harmonic transition-state theory on RPBE//rev-vdW-DF2 predicts that the dissociation of Mo((CH3)3CNH)(NH2)* into Mo(NH2)* and (CH3)3CNH* on Mo/N-terminated β-Mo2N(001) (remark: the program warned about an electronic state) has a log₁₀ of the forward rate constant kf (s⁻¹) at 200 °C of -0.2, a log₁₀ of the forward rate constant kf (s⁻¹) at 300 °C of 2.1 and a log₁₀ of the forward rate constant kf (s⁻¹) at 400 °C of 3.7.
harmonic transition-state theory on r2SCAN+rVV10//rev-vdW-DF2 predicts that the MoCl(a) → Mo(a) + Cl(a) dissociation step on the Si-terminated Mo3Si(110) facet (remark: the same calculation in rev-vdW-DF2 missed its lab check on barriers) has a log₁₀ of the forward rate constant kf (s⁻¹) at 200 °C of 0.5, a log₁₀ of the forward rate constant kf (s⁻¹) at 300 °C of 2.6, a log₁₀ of the forward rate constant kf (s⁻¹) at 400 °C of 4.0 and a base-10 logarithm of the per-site reverse rate constant in s⁻¹ at 300 °C and unit coverages of 11.6.
harmonic transition-state theory on r2SCAN+rVV10//rev-vdW-DF2 gives SiBrN(CH3)2* → N(CH3)2* + SiBr* on hex. MoSi2(10-11) (Si-term.) (remark: the same calculation in rev-vdW-DF2 missed its lab check on barriers; the saddle has no imaginary mode on a rigid slab; the surface itself rearranges) a log₁₀ of the forward rate constant kf (s⁻¹) at 200 °C of 8.5, a log₁₀ of the forward rate constant kf (s⁻¹) at 300 °C of 9.3, a log₁₀ of the forward rate constant kf (s⁻¹) at 400 °C of 9.9 and a base-10 logarithm of the per-site reverse rate constant in s⁻¹ at 300 °C and unit coverages of 7.5.
harmonic transition-state theory on optB88-vdW//rev-vdW-DF2 gives the dissociation of adsorbed CH2C(N)CH2O into adsorbed CH2C(CH2)N and O on Cu(111) (remark: the same calculation in rev-vdW-DF2 missed its lab check on barriers) a log₁₀ of the forward rate constant kf (s⁻¹) at 200 °C of 1.8, a log₁₀ of the forward rate constant kf (s⁻¹) at 300 °C of 3.8, a log₁₀ of the forward rate constant kf (s⁻¹) at 400 °C of 5.2 and a base-10 logarithm of the per-site reverse rate constant in s⁻¹ at 300 °C and unit coverages of 7.8.
harmonic transition-state theory on r2SCAN+rVV10//rev-vdW-DF2 gives the reaction Al(CH3)3Cl* → Al(CH3)2Cl* + CH3* on Al/Ni-terminated NiAl(110) (remark: the same calculation in rev-vdW-DF2 missed its lab check on barriers) a log₁₀ of the forward rate constant kf (s⁻¹) at 200 °C of 10.0, a log₁₀ of the forward rate constant kf (s⁻¹) at 300 °C of 10.6, a log₁₀ of the forward rate constant kf (s⁻¹) at 400 °C of 11.1 and a base-10 logarithm of the per-site reverse rate constant in s⁻¹ at 300 °C and unit coverages of 4.7.
harmonic transition-state theory on optB88-vdW//rev-vdW-DF2 gives the reaction CH2NCHC* → CHNCHC* + H* on Co/Si-terminated CoSi(100) (remark: the same calculation in rev-vdW-DF2 missed its lab check on barriers) a log₁₀ of the forward rate constant kf (s⁻¹) at 200 °C of 6.3, a log₁₀ of the forward rate constant kf (s⁻¹) at 300 °C of 7.5, a log₁₀ of the forward rate constant kf (s⁻¹) at 400 °C of 8.4 and a base-10 logarithm of the per-site reverse rate constant in s⁻¹ at 300 °C and unit coverages of 8.6.
harmonic transition-state theory on optB88-vdW//rev-vdW-DF2 predicts that CH4(ads) → CH3(ads) + H(ads) on Si-terminated RhSi(011) (MnP type, axes b < a < c) (remark: the same calculation in rev-vdW-DF2 missed its lab check on barriers) has a log₁₀ of the forward rate constant kf (s⁻¹) at 200 °C of -1.7, a log₁₀ of the forward rate constant kf (s⁻¹) at 300 °C of 0.4, a log₁₀ of the forward rate constant kf (s⁻¹) at 400 °C of 1.8, a base-10 logarithm of the per-site reverse rate constant in s⁻¹ at 300 °C and unit coverages of -0.7 and a log10 of the reactive sticking coefficient at 300 °C of -10.6.
harmonic transition-state theory on optB88-vdW//rev-vdW-DF2 predicts that the surface reaction Ti(CH3)Cl3* + AlH3* → Ti(CH3)Cl2* + AlH3Cl* on the Al-terminated γ-TiAl(110) surface (remark: the same calculation in rev-vdW-DF2 missed its lab check on barriers) has a log10 of the forward rate constant in site⁻¹ s⁻¹ at 200 °C and unit coverages of 1.9, a log10 of the forward rate constant in site⁻¹ s⁻¹ at 300 °C and unit coverages of 3.9 and a log10 of the forward rate constant in site⁻¹ s⁻¹ at 400 °C and unit coverages of 5.3.